First-principles data

Formula; Method; Remark; Result
film of TiAl(001) [P4/mmm] on InSe(0001) [R3m], coincidence cell 2; r2SCAN+rVV10; this method failed a lab check: work of separation; work of separation 2.63 J/m²
Mg(0001) on anti-rutile-type Ti₂N(111); r2SCAN+rVV10; -; "work of separation 1.85 J/m²; work of adhesion (at most twice the metal's surface energy) 1.33 J/m²; contact angle 0 degrees; spacing 2.29 Å"
film of TaN(10-10) [P-6m2] on ZnFe₂O₄(100) [Fd-3m]; r2SCAN+rVV10; this method failed a lab check: work of separation; work of separation 2.11 J/m²
P4/mbm YB4(110) on Fm-3m CaF2(111); r2SCAN+rVV10; this method failed a lab check: work of separation; work of separation 0.852 J/m²
film of YGe₃(021) [Cmcm] on ZrSiSe(001) [P4/nmm]; r2SCAN+rVV10; -; "work of separation 0.491 J/m²; shortest distance across 2.73 Å; contact potential -0.428 eV"
Fm-3m Cu(111) on Pm-3m TiRe(111); r2SCAN+rVV10; -; "work of separation 3.68 J/m²; shortest distance across 2.37 Å; contact potential 0.507 eV"
film of Ca₃Ti₂O₇(100) [Cmc2₁] on Ag₂ZnSnS₄(001) [I-42m]; r2SCAN+rVV10; -; "work of separation 0.822 J/m²; shortest distance across 2.15 Å; interface dipole -1.36 eV"
film of Th(111) [Fm-3m] on MgGeAs₂(100) [I-42d]; r2SCAN+rVV10; this method failed a lab check: work of separation; work of separation 2.34 J/m²
film of BaZnO₂(0001) [P3₁21] on Sb₂Te₃(0001) [R-3m]; r2SCAN+rVV10; -; "work of separation 0.604 J/m²; shortest distance across 2.04 Å; interface dipole -0.585 eV"
film of Ti₂GaN(0001) [P6₃/mmc] on Au(111) [Fm-3m], coincidence cell 2; r2SCAN+rVV10; -; "work of separation 4.58 J/m²; shortest distance across 2.73 Å; contact potential -0.363 eV"
film of KF(100) [Fm-3m] on CdP₂(100) [Pna2₁]; r2SCAN+rVV10; -; "work of separation 0.423 J/m²; shortest distance across 2.38 Å; interface dipole -1.64 eV"
film of TmMg(100) [Pm-3m] on WC(10-10) [P-6m2], coincidence cell 2; r2SCAN+rVV10; -; "work of separation 3.88 J/m²; shortest distance across 2.23 Å; contact potential -2.36 eV"
P4/nmm ThOS(001) on Fddd Sc2Te3(001); r2SCAN+rVV10; -; "work of separation 0.575 J/m²; shortest distance across 2.82 Å; interface dipole -0.190 eV"
film of Ge₂Sb₂Te₅(0001) [P-3m1] on MoTe₂(0001) [P6₃/mmc]; r2SCAN+rVV10; -; "work of separation 0.288 J/m²; shortest distance across 3.83 Å; interface dipole -0.0182 eV"
I4/mcm Ir3Si(001) on Fm-3m Cu(100); r2SCAN+rVV10; -; "work of separation 4.71 J/m²; shortest distance across 2.51 Å; contact potential 0.872 eV"
Fm-3m Pt(111) on P6/mmm TiB2(10-11); r2SCAN+rVV10; -; "work of separation 4.43 J/m²; shortest distance across 2.08 Å; contact potential 1.18 eV"
film of LaBi(100) [Fm-3m] on LaSb(100) [Fm-3m]; r2SCAN+rVV10; -; "work of separation 1.31 J/m²; shortest distance across 3.27 Å; contact potential -0.101 eV"
I-42d ZnCN2(110) on R-3 Ba2BiSbO6(10-14); r2SCAN+rVV10; -; "work of separation 0.592 J/m²; shortest distance across 1.93 Å; interface dipole 0.367 eV"
film of V(110) [Im-3m] on Ba₂SnO₄(001) [I4/mmm], coincidence cell 2; r2SCAN+rVV10; this method failed a lab check: work of separation; work of separation 1.15 J/m²
Pt₃Sn(111) on TiO₂(001) (anatase type); r2SCAN+rVV10; this method failed a lab check: a work of adhesion's change between two substrates; "work of separation 0.880 J/m²; work of adhesion (at most twice the metal's surface energy) 0.877 J/m²; contact angle 119 degrees"
P-6m2 ZrTe(10-10) on Fm-3m TiN(100); r2SCAN+rVV10; -; "work of separation 0.706 J/m²; shortest distance across 3.13 Å; contact potential 1.74 eV"
film of Na₂PtO₂(011) [Immm] on InP(110) [F-43m]; r2SCAN+rVV10; -; "work of separation 0.430 J/m²; shortest distance across 2.77 Å; interface dipole -1.98 eV"
film of In(001) [I4/mmm] on Nb₂Se(001) [C2/m]; r2SCAN+rVV10; -; "work of separation 0.948 J/m²; shortest distance across 2.87 Å; contact potential 0.367 eV"
film of CsN₃(100) [I4/mcm] on SrTa₂O₆(101) [Pnma]; r2SCAN+rVV10; -; "work of separation 0.827 J/m²; shortest distance across 2.25 Å; interface dipole 1.21 eV"
film of Ti₂AlN(0001) [P6₃/mmc] on Au(111) [Fm-3m]; r2SCAN+rVV10; -; "work of separation 4.79 J/m²; shortest distance across 2.78 Å; contact potential -0.361 eV"
Fm-3m Na2O(111) on I4/mcm TlInSe2(110); r2SCAN+rVV10; -; "work of separation 0.362 J/m²; shortest distance across 2.37 Å; interface dipole -1.62 eV"
Pm-3m SmRh(111) on P213 CoSi(110), fit 3; r2SCAN+rVV10; -; "work of separation 3.61 J/m²; shortest distance across 2.24 Å; contact potential -1.42 eV"
Im-3m Li(110) on Fdd2 Y3Ge5(010), fit 3; r2SCAN+rVV10; -; "work of separation 1.59 J/m²; shortest distance across 2.55 Å; contact potential -0.798 eV"
film of CaSe(100) [Fm-3m] on CuInSe₂(110) [I-42d]; r2SCAN+rVV10; -; "work of separation 0.342 J/m²; shortest distance across 2.77 Å; interface dipole -0.891 eV"
film of NbSe₂(0001) [P6₃/mmc] on Ag₂BaSnS₄(001) [I222]; r2SCAN+rVV10; this method failed a lab check: work of separation; work of separation 0.317 J/m²
film of Bi₄O₇(010) [P-1] on Ag₃PSe₄(010) [Pmn2₁]; r2SCAN+rVV10; -; "work of separation 0.527 J/m²; shortest distance across 2.28 Å; interface dipole -1.75 eV"
film of TiAl(110) [P4/mmm] on LaAlO₃(110) [Pm-3m]; r2SCAN+rVV10; this method failed a lab check: work of separation; work of separation 1.58 J/m²